{"formula": "chlorinated m-HfO2(-111) (2.3 terminal Cl/nm², 6.9 bridging Cl/nm²)", "case": "reaction Mo(PhEt)2 → Mo(PhEt)* + PhEt (Mo(PhEt)2 = bis(ethylbenzene)molybdenum), 1.31 nm² cell", "xc": "HSE06-D3(BJ)//r2SCAN+rVV10", "remark": "r2SCAN+rVV10 missed its lab check on barriers; a lower path may exist; a spin crossing wasn't calculated; includes the strain of a crowded layer; the saddle may be that of another motion", "transition-state energy (relative to the separated reactants) [eV]": 0.58}
{"formula": "TiN(111) covered by a complete O layer continuing the N sublattice, with H on one third of the O atoms", "case": "reaction O-H* + MoO2(acac)2 → O-MoO2(acac)* + Hacac (MoO2(acac)2 = bis(acetylacetonato)dioxomolybdenum), 1.62 nm² cell", "xc": "r2SCAN+rVV10", "remark": "not checked against measurements; other bonds change too", "reaction energy (from the separated reactants to the separated products) [eV]": -0.26}
{"formula": "Ru (0001), bare", "case": "reaction [C6H5O]* + Hf(NMe2)4 → NMe2* + [C6H5O]Hf(NMe2)3* (Hf(NMe2)4 = tetrakis(dimethylamido)hafnium) at a full inhibitor layer of phenol (bound by phenol → C6H5O* + ½ H2; 2.5 per nm²), less one molecule per cell,, 1.57 nm² cell, gas at 10 Pa", "xc": "transition-state theory on rev-vdW-DF2//r2SCAN+rVV10", "remark": "not checked against measurements; an unconfirmed saddle; with estimated vibrations", "log10 of the net rate per site in s⁻¹, ignoring competing reactions (150 °C)": -6.6, "log10 of the net rate per site in s⁻¹, ignoring competing reactions (250 °C)": -6.6, "log10 of the net rate per site in s⁻¹, ignoring competing reactions (350 °C)": -6.6}
{"formula": "a-SiO2 (4.1 OH/nm²)", "case": "reaction O-H* + LaCp3 → O-La(C5H5)2* + CpH (LaCp3 = tris(cyclopentadienyl)lanthanum) at a full inhibitor layer of (dimethylamino)trimethylsilane (bound by SiMe3(NMe2) + H* → SiC3H9* + C2H7N; 2.8 per nm²), 1.45 nm² cell, gas at 10 Pa", "xc": "transition-state theory on rev-vdW-DF2//r2SCAN+rVV10", "remark": "not checked against measurements; a spectator ligand has slipped on or left its metal; one patch of a glass that a learned potential made; the slab has a lower form; with estimated vibrations", "log10 of the net rate per site in s⁻¹, ignoring competing reactions (150 °C)": -27.8, "log10 of the net rate per site in s⁻¹, ignoring competing reactions (250 °C)": -22.8, "log10 of the net rate per site in s⁻¹, ignoring competing reactions (350 °C)": -19.4}
{"formula": "Cu (111), bare", "case": "reaction HfCp(OMe)3 → Hf(C5H5)(OMe)2* + OMe* (HfCp(OMe)3 = (cyclopentadienyl)trimethoxohafnium) at a full inhibitor layer of acetylacetone (enol) (bound by Hacac → C5H7O2* + ½ H2; 2.7 per nm²), 1.48 nm² cell, gas at 10 Pa", "xc": "transition-state theory on rev-vdW-DF2//r2SCAN+rVV10", "remark": "not checked against measurements; an unconfirmed saddle; the inhibitors move aside, over an unknown barrier; with estimated vibrations", "Arrhenius activation energy of the reaction from the adsorbed state (250 °C) [eV]": 0.46, "log10 of the rate constant of the reaction from the adsorbed state in s⁻¹ (250 °C)": 6.1, "log10 of the forward rate per site in s⁻¹, ignoring the reverse reaction (250 °C)": -4.9}
{"formula": "bare W(110)", "case": "reaction Hf(NEtMe)4 → C12H31HfN4* + H* (by C-H scission; Hf(NEtMe)4 = tetrakis(ethylmethylamido)hafnium) at a full inhibitor layer of aniline (bound by aniline → C6H6N* + ½ H2; 2.7 per nm²), 1.48 nm² cell, gas at 10 Pa", "xc": "transition-state theory on optB88-vdW//r2SCAN+rVV10", "remark": "not checked against measurements; a product has no bond to the surface, and might desorb; assumes that the H is carried off; with estimated vibrations", "log10 of the net rate per site in s⁻¹, ignoring competing reactions (150 °C)": -3.3, "log10 of the net rate per site in s⁻¹, ignoring competing reactions (250 °C)": -4.1, "log10 of the net rate per site in s⁻¹, ignoring competing reactions (350 °C)": -4.5}